Calculated properties

Calculations on hexagonal YCuSi [#194] with PBEsol, quasi-harmonic to first order yield an αc (300 K, PBEsol) of 2.4 ppm/°C.

With PBEsol, quasi-harmonic to first order, we obtain for hexagonal YPdPb [#189] an αc (300 K, PBEsol) of 6.6 ppm/°C.